Simulation summary

Crystal  Space group  Case  Theory  Remark  Result
YPt3P  I4mm  (100) surface, 4.0 Å film  PET-OMAD-S (machine-learned potential)  -  surface energy γ 1.42 J/m2
rutile VO2  P42/mnm  Ti substituting for V, 1 in 8  r²SCAN  -  ΔE$_{sub}$ -1.89 eV
Fe$_{2}$Pd$_{8}$Au  -  (001)-oriented slab, around 12 Å in thickness, indices relative to the ordered structure's axes, outermost Pd exchanged for Cu  GGA-PBEsol  -  magnetization M 0.78 μB/atom
PtNi$_{2}$Cu$_{5}$  I4/mmm, tetragonal  (100) surface plane, 5.4 Å slab  r²SCAN  -  WF 4.87 eV
Ti2MnIr2CuGa2  P-4m2  neutral Ir-on-Cu antisite, 32-atom cell, from the pure elements  HSE  doubtful: it includes the strain energy of another functional's geometry  ΔE$_{f}$ -1.28 eV
Co$_{2}$PtCu$_{5}$  Cmmm, orthorhombic  neutral C in an interstitial position, 32-site supercell  r2SCAN+rVV10  -  density of states N(E) averaged over approximately E$_{F}$ ± 0.4 eV 0.483 states/eV per atom; spin polarisation near the Fermi level -38.91 %; cell spin magnetic moment 14.04 Bohr magnetons; maximum spin magnetic moment on a single atom 1.956 Bohr magnetons
Nb$_{2}$MoCrN$_{4}$  C2/m, monoclinic  neutral N self-interstitial, 32-site supercell  r2SCAN+rVV10  -  density of states N(E) averaged over approximately E$_{F}$ ± 0.4 eV 0.194 states/eV per atom; cell spin magnetic moment 0.071 Bohr magnetons; maximum spin magnetic moment on a single atom 2.309 Bohr magnetons
TiCu$_{3}$Zn$_{4}$  P4/mmm, tetragonal  neutral Zn vacancy, supercell size: 32 atoms, reference: pure elements  SOGGA  doubtful: it includes the strain energy of another functional's geometry  ΔE$_{f}$ 1.76 eV
Y$_{2}$Cu$_{2}$Ga  Cmmm, orthorhombic  -  GGA-PBEsol  without LO-TO splitting  highest Γ-point phonon frequency 216 cm^-1
La$_{3}$Au$_{2}$As$_{4}$  C2/m, monoclinic  -  r²SCAN  -  a 14.13 Å; lattice parameter b 4.218 Å; lattice parameter c 8.928 Å; density 8.167 g/cm^3; nearest-neighbor distance averaged over all atoms 2.721 Å; conventional unit-cell parameter β 121.9 degrees
Au2SiO3  Cc  -  GW (G0W0@PBEsol)  -  lowest photon energy hν with α ≥ 10 μm⁻¹ 3.908 eV; optical reflectance for 589 nm light 14.96 %; real refractive index (589 nm) 2.261; optical constant k at λ = 589 nm 0.000; real refractive index (193 nm) 2.007; optical constant k at λ = 193 nm 1.009
Hf$_{6}$Al$_{2}$N  Fm$\bar{3}$m, cubic  -  HSE12s  -  density of states N(E) averaged over approximately E$_{F}$ ± 0.4 eV 0.670 states/eV per atom
Sc$_{4}$FeAl$_{3}$  P4/mmm, tetragonal  (110) surface plane, 4.5 Å slab  SevenNet-0 (machine-learned potential)  -  surface energy γ 1.22 J/m2
Hf$_{2}$WSi$_{2}$  P4/mbm, tetragonal  (100) surface plane, 13.2 Å slab  r²SCAN  -  WF 4.12 eV
Fe$_{6}$In$_{2}$SnPb$_{3}$  Imm2, orthorhombic  -  r²SCAN  not the ground state  volume 19.5 Å³ per atom
Zn$_{2}$Al$_{7}$  P$\bar{3}$1m, trigonal  (10$\bar{1}$0) surface plane, 12.7 Å slab  r²SCAN  -  computed E$_{gap}$ 0.00 eV